Calculated properties

perite (PbBiO₂Cl) by r²SCAN -> VB-edge O(p) orbital fraction 49 %
Y₂Ti₂O₅S₂ [I4/mmm] by r2SCAN+rVV10 -> VB-edge O(p) orbital fraction 9 %
MnO₂ [I4₁/amd] by r²SCAN -> VB-edge O(p) orbital fraction 76 %
BaBiO2Cl [Cmcm] by r²SCAN -> VB-edge O(p) orbital fraction 66 %
BaCdOS [P6₃mc] by r²SCAN -> VB-edge O(p) orbital fraction 58 %
Ba₃ZnON₂ [P4/mmm] by r²SCAN -> VB-edge O(p) orbital fraction 0.0 %
CuGaO2 [Pna21] by r²SCAN -> VB-edge O(p) orbital fraction 13 %, VB-edge orbital contribution from Cu(d) 80 %
SrZnOS [P6₃mc] by r²SCAN -> VB-edge O(p) orbital fraction 28 %
AgTaO₃ [R3̄c] by r²SCAN -> VB-edge O(p) orbital fraction 46 %, VB-edge orbital contribution from Ag(d) 52 %
Pb₂OI₂ [C2/m] by r2SCAN+rVV10 -> VB-edge O(p) orbital fraction 7 %
CsNiO₂ [I4̄2d] by r²SCAN -> VB-edge O(p) orbital fraction 51 %